According to HSE06, Cd(Rh) in L12 TaRh₃ (1 in 24) has a D(E) averaged from about 0.4 eV below to about 0.4 eV above E_F of 0.397 states/eV per atom. According to r²SCAN+SOC, Cd2Hf2Pt3 (Cm) has a D(E) averaged from about 0.4 eV below to about 0.4 eV above E_F of 0.415 states/eV per atom. At the r2SCAN level, orthorhombic dicobalt silicide shows a D(E) averaged from about 0.4 eV below to about 0.4 eV above E_F of 0.662 states/eV per atom, a spin polarization near the Fermi level of -31.44 % and a maximum site-projected spin moment of 1.075 μ_B. At the PBEsol level, YCuAl (P31m) shows a D(E) averaged from about 0.4 eV below to about 0.4 eV above E_F of 0.588 states/eV per atom. At the PBEsol level, Mg₂AuAg (P4/mmm) shows a D(E) averaged from about 0.4 eV below to about 0.4 eV above E_F of 0.284 states/eV per atom. At the r²SCAN+SOC level, Hf5Fe2Au (I4/mcm) shows a D(E) averaged from about 0.4 eV below to about 0.4 eV above E_F of 0.803 states/eV per atom. At the optB88-vdW level, Zr(Ta) in TaNbW₂ (F-43m) (25% Zr) shows a D(E) averaged from about 0.4 eV below to about 0.4 eV above E_F of 0.812 states/eV per atom. According to SCAN+rVV10, Ta5NbN3 (R3) has a D(E) averaged from about 0.4 eV below to about 0.4 eV above E_F of 0.409 states/eV per atom. At the HSE06 level, Hf₆C₅O (C2/m) shows a D(E) averaged from about 0.4 eV below to about 0.4 eV above E_F of 0.159 states/eV per atom. According to r2SCAN, Hf(Sc) in ScTiCu₄Al₂ (Fddd) (1 in 4) has a D(E) averaged from about 0.4 eV below to about 0.4 eV above E_F of 0.317 states/eV per atom. At the r²SCAN+SOC level, Au3In3Sn (R-3) shows a D(E) averaged from about 0.4 eV below to about 0.4 eV above E_F of 0.383 states/eV per atom. At the PBEsol level, Pd(Ag)[0] in PtPdAgB (R3m) (28-atom cell) shows a D(E) averaged from about 0.4 eV below to about 0.4 eV above E_F of 0.289 states/eV per atom.